First-principles data

## Ti3ZnO in Cmcm, orthorhombic, neutral vacancy on the Zn sublattice, 30-atom cell, from the pure elements
MACE-MPA-0 (machine-learned potential) results
defect formation enthalpy ΔH_f: 1.79 eV